r²SCAN run on Hf₂GaGe₃ (hafnium gallium germanide) (Amm2) finished: real part of the dielectric function at 633 nm = 9.9, ε_2 at 633 nm = 24
r2SCAN+rVV10 run on K₂Ac₂PaTe₆ (potassium actinium protactinium telluride) (C2/m) finished: computed energy gap = 0.92 eV
r²SCAN run on Cd(NO₃)(OH) (P2₁/c) finished: CBM effective mass = 1.60 m₀
r2SCAN+rVV10 run on Y₄Te₇ (yttrium telluride) (P-42m) finished: distance between nearest tellurium atoms = 3.05 Å, shortest Y–Te bond length = 3.17 Å
r²SCAN run on AgZnIn intermetallic (P3m1) finished: lightness (L*) = 93, CIE a* = 1, b* coordinate in CIELAB colour space = -1, CIELAB chroma = 2
r²SCAN run on CoRh₂Al₄ intermetallic (P4/mmm) finished: Co 3d PDOS at E_F (states/eV/Co atom) = 0.49, Rh 4d PDOS at E_F (states/eV/Rh atom) = 0.35, Al 3p PDOS at E_F (states/eV/Al atom) = 0.27
r²SCAN run on YCoAl₅ intermetallic (P4/mmm) finished: lightness (L*) = 75, CIE a* = 1, b* coordinate in CIELAB colour space = -5, CIELAB chroma = 5
r2SCAN+rVV10 run on K₂CeHfS₄ (potassium cerium hafnium sulfide) (P2/m) finished: magnitude of the Ce spin magnetic moment with spin-orbit coupling = 0.98 Bohr magnetons